DFT results

MgIn<sub>2</sub> [Cmcm] by DFT (r2SCAN) -> occupation n_5s per In atom 1.4, E<sub>F</sub>-referenced center of mass of the occupied In 5s partial DOS -4.97 eV, occupation n_5p per In atom 2.2, E<sub>F</sub>-referenced center of mass of the occupied In 5p partial DOS -3.28 eV
Ta3Mn2Fe [P4/mmm] by r²SCAN+SOC -> anisotropy constant K 3.72 MJ/m³, magnetic anisotropy ΔE 2.0 meV per magnetic atom, magnetization due to electron spin 0.11 T